First-principles data

Re at an Zr site in a-ZrB2, site-averaged by RPBE on r²SCAN geometries (remark: not checked against measurements; a learned potential made the glass; sites were chosen for an easy hop of the host's atom) => binding energy to a neighboring Zr vacancy (positive = attractive) 0.11 eV